Simulation summary

formula & symmetry & system & functional & remark & result & experiment \\
\hline
La3AuS6 & P-1 & (110) surface, 10.7 Å film & DFT (PBEsol) & - & calculated minimum direct band gap 0.847 eV & - \\
ordered Hg$_{0.25}$Zn$_{0.75}$S$_{0.25}$Te$_{0.75}$ & P3m1 & (11$\bar{2}$0) surface, 10.6 Å film & DFT-LDA & - & calculated minimum direct band gap 1.023 eV & - \\
Zr$_{4}$InC$_{2}$S & P$\bar{6}$m2 & (11$\bar{2}$0) surface, 6.7 Å film & r2SCAN meta-GGA & - & electron work function 3.15 eV & - \\
chalcopyrite AgGaSe2 & I-42d & Pb substituting for Ga, 1 in 8 & r2SCAN meta-GGA & - & calculated largest energy gap near the Fermi level 0.492 eV; calculated HOMO-LUMO gap 0.000 eV & undoped AgGaSe2 (chalcopyrite, I-42d): band gap 1.8 eV (298 K, direct) \\
ScTiSi & P4/nmm & V substituting for Ti, 1 in 8 & r2SCAN meta-GGA & - & a-axis lattice constant 3.875 angstrom; cell length c 7.193 angstrom; mean dopant-site bond length (CN = 8) 2.667 angstrom; relative change in volume per atom -1.034 % & - \\
Ti8GaC4 & I4/m & neutral O interstitial, 26-atom cell, from the pure elements & DFT-LDA & doubtful: it includes the strain energy of another functional's geometry & E$_{f}$ -4.86 eV & - \\
EuZnIn & Imm2 & - & DFT (PBEsol) & - & enthalpy of formation -0.44 eV/atom & - \\
Pt$_{5}$Au & P4/mmm & Al replacing Pt (site 3 of 3), 1 in 20 & r2SCAN meta-GGA & - & a-axis lattice constant 2.803 angstrom; cell length c 11.89 angstrom; mean dopant-site bond length (CN = 12) 2.749 angstrom; relative change in volume per atom -0.510 % & - \\
Na$_{2}$H$_{4}$AlO$_{4}$Cl & P4/nmm & neutral Na on the Al site, 48-atom cell & MN15-L & - & total magnetic moment per cell 2 μB; maximum atom-resolved spin moment 0.396 μB & - \\
ordered Mg$_{0.5}$Zn$_{0.5}$O & Pmmn & (100) surface, 6.0 Å film & HSE06 hybrid DFT & - & ionization potential 5.88 eV & - \\
Sr$_{3}$OsO$_{6}$ & P$\bar{1}$ & neutral missing Sr atom (5-fold site), 30-atom cell & OFR2 & - & electron spin polarization in an energy window around E$_{F}$ 66.49 %; total magnetic moment per cell 4 μB; maximum atom-resolved spin moment 0.982 μB & - \\
Zr2MoAu & P4/mmm & neutral Mo vacancy, 32-atom cell & AM05 & - & mean density of states in a window of roughly ±0.4 eV centred on E$_{F}$ 0.828 states/eV per atom & - \\
ordered Hf$_{0.8}$Zr$_{0.2}$Se$_{1.6}$Te$_{0.4}$ & - & two-dimensional structure & sX-LDA & - & E$_{vac}$ − E$_{CBM}$ 5.27 eV & - \\
V$_{6}$Cr$_{2}$Mo$_{3}$In & Immm & - & r2SCAN+rVV10 & - & V/N 13.9 Å³/atom & - \\
V$_{2}$Ni$_{3}$ & Cmcm & - & HSE06 hybrid DFT & doubtful: it includes the strain energy of another functional's geometry & enthalpy of formation -0.18 eV/atom & - \\
Sb$_{2}$Se & P$\bar{3}$m1 & Ge replacing Sb (site 3 of 3), 1 in 24 & rVV10 & - & substitution energy 0.44 eV & - \\